At the r2SCAN on r2SCAN+rVV10 geometries level, an N atom (in C7H14HfN3; bonded to 2 C and Hf; accepting an H bond from N) of the adsorbed product of the step N-Hf(C5H5)(NMe2)2* + N2H4 → N-Hf(C5H5)(NMe2)(NHNH2)* + HNMe2 (earlier: HfCp(NMe2)3 binds at N-H and loses NMe2 as HNMe2) on β-Si3N4(0001) termination carrying 6.0 NH2 + 6.0 NH per nm² (θ = 0.67 nm⁻²) (remark: the product may have lower forms) shows a Bader charge of N (ground state) of -1.28 e, a Bader charge of N (with the core hole, counting its charge) of -1.20 e and an adsorbate's gain of Bader electrons with the core hole (which overstates the charge transfer) of 0.15.